DFT results

LaFe<sub>2</sub>Zn<sub>2</sub>C [P4/mmm] by PET-OMat-S (machine-learned potential) → E<sub>form</sub> -0.16 eV atom⁻¹